- alpha-Si3N4, Ta-on-Si substitution (Ta_Si), on the 6c site with 4 N neighbours at a mean 1.74 Å: r²SCAN nearest-neighbour Ta–N distance, charge state -3 2.01 Å, Ta displacement from the ideal lattice site, charge state -3 0.38 Å, nearest-neighbour Ta–N distance, charge state -4 1.98 Å, Ta displacement from the ideal lattice site, charge state -4 0.69 Å
- ScAl7N8 (Cm), interstitial Ta, an ordered alloy: HSE06 nearest-neighbour Ta–N distance, charge state +5 1.89 Å, nearest-neighbour Ta–N distance, charge state +4 1.98 Å, nearest-neighbour Ta–N distance, charge state +3 2.08 Å, nearest-neighbour Ta–N distance, charge state +2 2.18 Å, nearest-neighbour Ta–N distance, charge state +1 2.17 Å, nearest-neighbour Ta–N distance, charge state 0 2.26 Å